{"formula": "Cu2ZnSiS4", "sg": "Pmn21", "case": "C substituting for Si, 1 in 4", "xc": "DFT (LDA)", "theoretical largest eigenvalue gap in the neighborhood of the Fermi level [eV]": 1.147, "theoretical energy gap between occupied and unoccupied states [eV]": 1.147, "experimental value": "undoped Cu2ZnSiS4 (orthorhombic, wurtzite-derived, Pmn21): band gap = 3.04 eV"}
{"formula": "Ni1 O5 Ti2", "sg": "No. 63", "case": "neutral V_O center (next to 1 Ni and 2 Ti), simulation box of 48 atoms", "xc": "DFT-r2SCAN", "theoretical largest eigenvalue gap in the neighborhood of the Fermi level [eV]": 0.899, "theoretical energy gap between occupied and unoccupied states [eV]": 0.070}